DFT results

| Crystal | System | Functional | Remark | Result |
|---|---|---|---|---|
| bare TiN(100) slab | reaction Et2S → C4H9S* + H* (by C-H scission, with the H going to the surface's N; Et2S = diethyl sulfide), 1.16 nm² cell | r²SCAN+rVV10 | - | H-N distance at the transition state (a bond that the reaction forms) 1.22 Å; C-H distance at the transition state (a bond that the reaction breaks) 1.57 Å; lower bound on the transition state's imaginary frequency 1078 cm-1 |
| amorphous Si3N4 with surface densities of 4.3 NH2 and 4.3 NH per nm² | reaction N-H* + ZrCp(NMe2)3 → N-Zr(C5H5)(NMe2)2* + HNMe2 (ZrCp(NMe2)3 = (cyclopentadienyl)tris(dimethylamido)zirconium), 1.16 nm² cell | r²SCAN+rVV10 | one patch of a glass that a learned potential made; the slab has a lower form | H-N distance at the transition state (a bond that the reaction forms) 1.35 Å; Zr-N distance at the transition state (a bond that the reaction forms) 2.59 Å; N-H distance at the transition state (a bond that the reaction breaks) 1.25 Å; Zr-N distance at the transition state (a bond that the reaction breaks) 2.29 Å; lower bound on the transition state's imaginary frequency 968 cm-1; zero-point correction to the transition-state energy (relative to the separated reactants) -0.02 eV |
| α-cristobalite SiO2(101) with 4.9 single silanols per nm² | reaction O-Hf(NEtMe)3* + N2H4 → O-Hf(NEtMe)2(NHNH2)* + HNEtMe (co-reactant's ligand exchange; following O-H* + Hf(NEtMe)4 → O-Hf(NEtMe)3* + HNEtMe; the grafted Hf is bonded to one O and one OH of the surface), 1.63 nm² cell | r²SCAN+rVV10 | - | H-N distance at the transition state (a bond that the reaction forms) 1.36 Å; Hf-N distance at the transition state (a bond that the reaction forms) 2.30 Å; N-H distance at the transition state (a bond that the reaction breaks) 1.26 Å; Hf-N distance at the transition state (a bond that the reaction breaks) 2.25 Å; lower bound on the transition state's imaginary frequency 1220 cm-1 |